First-principles data

| Compound | System | Theory | Remark | Result |
|---|---|---|---|---|
| α-cristobalite SiO2(101) with 4.9 single silanols per nm² | reaction O-H* + InEt3 → O-InEt2* + C2H6 (first ligand exchange), 1.63 nm² cell | RPBE//r²SCAN+rVV10 | not checked against measurements | adsorption energy before reaction (negative if bound) 0.35 eV; reaction energy (from the separated reactants to the separated products) -1.16 eV; reaction energy (from the separated reactants to the adsorbed products, before desorption) -0.92 eV; desorption energy of the gaseous product -0.23 eV |
| Ge(100)-(2×1), with one OH and one H on each dimer, and every OH on the same side of the row | reaction O-H* + SiH(NMe2)3 → O-SiH(NMe2)2* + HNMe2 (first ligand exchange), 1.28 nm² cell | ωB97M-V//r²SCAN+rVV10 with a CCSD(T) cluster correction | not checked against measurements | adsorption energy before reaction (negative if bound) -0.86 eV; reaction energy (from the separated reactants to the separated products) -1.00 eV; reaction energy (from the separated reactants to the adsorbed products, before desorption) -1.24 eV; desorption energy of the gaseous product 0.23 eV |
| surface-fluorinated monoclinic HfO₂(1̄11) (F coverage: 18.3 atoms/nm²) | ligand transfer F* + CH3COOH → CH3COO* + HF, which hands CH3COO to a top Hf atom (originally bonded to 5 F and 3 O), 1.31 nm² slab cell | rev-vdW-DF2//r²SCAN+rVV10 | not checked against measurements; the starting site has a lower form; the surface is metastable, as it has a lower form | adsorption energy before reaction (negative if bound) -1.23 eV |
| β-Si₃N₄(0001) surface with 6.0 NH₂/nm² and 6.0 NH/nm² | reaction N-SiCl3* + NH2 → N-SiCl2(NH2)* + Cl (ligand's substitution by a radical; following N-H* + SiCl4 → N-SiCl3* + HCl; the grafted Si is bonded to one NH of the surface), in-plane supercell area 1.50 nm² | HSE06-D3(BJ)//r²SCAN+rVV10 | not checked against measurements; its electronic state is in doubt; the surface has already gained unpaired spins | adsorption energy before reaction (negative if bound) -0.32 eV |
| Si(110):H (1 H per top Si) | etch step (*Si)Si(OH)3 + H2O2(g) → *Si(OH) + Si(OH)4(g) (H2O2 breaking the last Si-Si back bond; once the site has reacted with 2 H2O), A_cell = 1.25 nm² | RPBE//r²SCAN+rVV10 | not checked against measurements | adsorption energy before reaction (negative if bound) -0.16 eV |